Computed values

formula & system & theory & remark & result \\
\hline
low-density amorphous InGaZnO4 (5.53 g/cm³) & O atom (bonded to 1 Ga and 3 Zn; 2.91 Å from the defect) at interstitial H (charge +1; as a hydroxyl; nearest metals Ga at 2.4 Å, Ga at 2.6 Å, Zn at 2.6 Å, Zn at 2.9 Å and Ga at 3.0 Å) & r²SCAN & not checked against measurements; a learned potential made the glass; without the cell's charged background, about 0.2 eV higher per unit of positive charge; with the core hole its sign may differ & initial-state O 1s binding-energy shift (relative to its element's mean in the defect-free film) 0.36 eV; initial-state O 1s binding-energy shift (relative to the same atom without the defect) 0.29 eV \\
a-SiO2 with a surface OH coverage of 4.1 per nm² & tetrakis(ethylmethylamido)hafnium adsorbed on a full inhibitor layer of bis(dimethylamino)dimethylsilane (bound by SiMe2(NMe2)2 + H* → SiC4H12N* + C2H7N; 2.1 per nm²), 1.45 nm² surface unit cell & r²SCAN+rVV10 & not checked against measurements; one patch of a glass that a learned potential made; the slab has a lower form & molecular adsorption energy (negative if bound) -0.79 eV \\
clean monoclinic HfO2(-111) slab & C atom (bonded to 2 H, C and S) of intact adsorbed EtSH, areal coverage of 0.76 per square nanometer & PBEsol ΔSCF on r²SCAN+rVV10 geometries & not checked against measurements; at best metastable, as a reacted form is lower & core-level C 1s binding-energy shift (relative to C bonded to 2 H, C and S in gaseous EtSH) -0.69 eV \\
bare Ru(0001) & reaction HfCp(NMe2)3 → Hf(C5H5)(NMe2)2* + NMe2* (HfCp(NMe2)3 = (cyclopentadienyl)tris(dimethylamido)hafnium) at a full inhibitor layer of isopropanol (bound by iPrOH → C3H7O* + ½ H2; 3.8 per nm²), 1.57 nm² cell, gas at 10 Pa & transition-state theory on optB88-vdW//r²SCAN+rVV10 & not checked against measurements; from a constrained structure, not a true saddle; the inhibitors move aside, over an unknown barrier; with estimated vibrations & log10 of the rate constant of the reaction from the adsorbed state in s⁻¹ (250 °C) -17.0 \\
an adlayer of atomic C on Mo/N-terminated β-Mo2N(001) & 1.08 nm² cell & r²SCAN+rVV10//rev-vdW-DF2 & not checked against measurements; the surface itself rearranges & mean formation energy per adsorbate (6.5 per nm², against CH4(g) and H2(g)) 1.14 eV; mean formation energy per adsorbate (7.4 per nm², against CH4(g) and H2(g)) 1.25 eV \\
sublimation of MoOF4 & P21/c chain phase, primitive cell of 8 formula units & rev-vdW-DF2 & this method missed its lab check on differences between like compounds; probably too high, as the crystal has no thermal expansion or disorder & sublimation entropy at 298 K and 1 bar 178 J/(mol K) \\
amorphous Si3N4 with 4.3 F and 4.3 NH per nm² & reaction N-H* + MoCl5 → N-MoCl4* + HCl, 1.16 nm² cell, gas at 10 Pa & transition-state theory on HSE06-D3(BJ)//r²SCAN+rVV10 & r2SCAN+rVV10 missed its lab check on sticking probabilities; its edge-sharing tetrahedra may be unusually reactive; one patch of a glass that a learned potential made; the slab has a lower form & Arrhenius activation energy of the reaction from the adsorbed state (250 °C) 0.77 eV; log10 of the rate constant of the reaction from the adsorbed state in s⁻¹ (250 °C) 5.7; log10 of the reverse rate constant in s⁻¹ (250 °C) 3.2; log10 of the reaction probability per collision (250 °C) -1.9 \\
amorphous phase of In-Ga-Zn-O with 1:3:6 cation stoichiometry & In atom (neighbours O at 2.05, 2.21, 2.24 and 2.30 Å; H at 1.72 Å; nearest metal Zn at 3.02 Å; 1.72 Å from the defect) at an O vacancy holding two H (charge 0; as two H on metals; the missing O was bonded to 1 In, 1 Ga and 2 Zn; nearest metals Ga at 1.8 Å, Zn at 1.8 Å, Zn at 2.5 Å, In at 2.9 Å and Zn at 3.5 Å) & r²SCAN ΔSCF & not checked against measurements; a learned potential made the glass; includes a lasting rearrangement of the glass & core-level In 3d binding-energy shift (relative to its element's mean in the defect-free film) 0.13 eV \\
SiOCN (amorphous, 11 at% H, model formula Si40O40N18C10H14) & one He atom, site: bottleneck of one cell, ring atoms: 8 Si, 1 C, 2 N, 5 O, center to nearest atom of undisturbed glass: 2.13 Å, closest contact: He–H 2.19 Å & r²SCAN+rVV10 & the glass is a bond-switching model & length of the hop over the barrier 5.1 Å; largest net move of an atom of the glass in the hop over the barrier 0.0 Å; barrier of that single hop from its shallower side (at coarser settings) 0.08 eV; barrier of that single hop from its deeper side (at coarser settings) 0.08 eV \\
MoO2Cl2 adsorbed on bare Si(100), with buckled dimers (p(2×2)) & coverage 0.85 per nm², reacted: split into MoO2Cl (on Si) and Cl (on Si), 1 Mo-Cl bond opened & HSE06-D3//r²SCAN+rVV10 & the same calculation in r2SCAN+rVV10 missed its lab check; other products may be lower & reactive adsorption energy from the gas (negative if exothermic) -4.59 eV \\
clean β-Ga2O3(010) surface & Si atom (in C3H9Si; bonded to 3 C, and to O of the surface) of the adsorbed product of the step SiMe3(NMe2) → SiMe3* + NMe2*, areal coverage of 0.73 per square nanometer & r²SCAN ΔSCF on r²SCAN+rVV10 geometries & its lab check passed, but had no case like this; the surface is metastable, as it has a lower form; the product may have lower forms & core-level Si 2p3/2 binding energy (from the vacuum level of the adsorbate-free surface, calibrated to one measured line) 106.91 eV \\
the reaction AlHBr* → AlBr* + H* on Mo(110) & - & r²SCAN+rVV10//rev-vdW-DF2 & the same calculation in rev-vdW-DF2 missed its lab check; a bond is so stretched that an adsorbate may be little more than its pieces & activation barrier from the adsorbed reactant 0.17 eV \\
gas-phase dissociation MoOCl(OMe) → MoCl(OMe) + O & - & r²SCAN-D4//ωB97X-D3(BJ) & not checked against measurements & bond dissociation energy at 0 K 6.82 eV \\